Simulation summary

formula & system & method & remark & EV-referenced ε(0/-1) of bixbyite In₂O₃ [eV] & transition level below conduction band of bixbyite In2O3 (0/-1) [eV] & Fermi level above the amorphous Al₂O₃ VBM at which charge states 0 and -1 have equal formation energy [eV] & conduction band minimum of amorphous Al₂O₃ minus the (0/-1) charge transition level [eV] \\
\hline
O_i near the a-Al₂O₃/bixbyite In₂O₃(001) interface & 2.7 Å into the amorphous Al2O3 from interface 2, bonded to 1 Al + 1 In + 1 O at charge +2, bonded to 2 Al + 2 In at charge -2 & HSE06 & one site in one model; one charge is only metastable; the defect moves or rebonds away from this site; not converged with the cell's size; its depth differs with its charge; this method missed its lab check & 2.67 & -0.07 & 2.32 & 3.12 \\